Calculated properties

evGW0@PBEsol predicts that Sr₂TaNO₃ (No. 63) has a calculated VBM–CBM gap of 2.1 eV.
DFT-HSE06 predicts that ordered Cd₀.₂Hg₀.₆Zn₀.₂Se (No. 44) (P = 8 GPa) has a calculated VBM–CBM gap of 0.8 eV.
DD-RSH-CAM gives SrLaNO (No. 160) a calculated VBM–CBM gap of 3.3 eV.
DD-r²SCANH gives Sr5Se4Te (Immm) (on the lattice of Ba5Se4Te) a calculated VBM–CBM gap of 3.7 eV.
In the lab, BiSeI (Pnma) shows an optical gap of 1.32 eV (light polarised E perpendicular to c). HSE06+D3(BJ) gives BiSeI (bismuth selenoiodide) (No. 11) a calculated VBM–CBM gap of 1.8 eV.
DFT-HSE06 gives Fe₃Ge (No. 223) a calculated VBM–CBM gap of 0.0 eV.
DD-RSH-CAM predicts that CsNa2RhCl6 (R-3) has a calculated VBM–CBM gap of 6.8 eV.
Measurements on unstrained YSi2 (phase not stated) find a band gap of 0 eV (metallic, no gap). r²SCAN+rVV10 gives AlB2-type yttrium disilicide (+3.6% uniaxial deformation along [11̄00], cell otherwise fixed) a calculated VBM–CBM gap of 0.0 eV.
DFT-HSE06 predicts that VWS2Te2 (P-6m2) has a calculated VBM–CBM gap of 0.0 eV.
DFT-PBEsol gives ordered Mg₀.₅Hg₀.₅Te (No. 122) (P = 3 GPa) a calculated VBM–CBM gap of 1.0 eV.
WC+SOC gives Sc₂Y (No. 139) a calculated VBM–CBM gap of 0.0 eV.
SCAN gives Al4CN2O (I-42m) a calculated VBM–CBM gap of 2.5 eV.
HSE12s+SOC predicts that Ta6O (C2/m) (+2.4% biaxial strain in the (001) plane, other dimensions held) has a calculated VBM–CBM gap of 0.0 eV.
DFT-PBEsol gives In₃Ga₄P₇ (No. 160) (fixed In₃Ga₄As₇ cell) a calculated VBM–CBM gap of 0.2 eV.
revPBE0 gives InAl₂GaBAs₅ (No. 8) a calculated VBM–CBM gap of 2.1 eV.
HISS predicts that Zr₃AgZn₂ (No. 123) has a calculated VBM–CBM gap of 0.0 eV.
DFT-HSE06 gives Ca6ZrSe8 (Fm-3m) (+2.4% biaxial strain in the (111) plane, other dimensions held) a calculated VBM–CBM gap of 2.6 eV.
DFT-HSE06 gives Zr₄NiCu (No. 123) a calculated VBM–CBM gap of 0.0 eV.
HISS predicts that RbLiZnF₆ (No. 149) (fixed RbLiHgF₆ cell) (remark: doubtful: a missing or small moment may come from starting with too little spin, or none) has a calculated VBM–CBM gap of 0.0 eV.
DFT-HSE06 gives Rh₂CuAl₃ (No. 123) a calculated VBM–CBM gap of 0.0 eV.
MS-B86bl predicts that ordered InAs₀.₈Sb₀.₂ (No. 82) (under +1.2% shear between [001] and [110]) has a calculated VBM–CBM gap of 0.0 eV.
DFT-HSE06 gives Ga₃AlN₃P (No. 156) a calculated VBM–CBM gap of 0.0 eV.
DFT-HSE06 predicts that LaCu2Ga (R-3m) has a calculated VBM–CBM gap of 0.0 eV.
DFT-HSE06 predicts that MgLu₃Y₂ (No. 123) has a calculated VBM–CBM gap of 0.0 eV.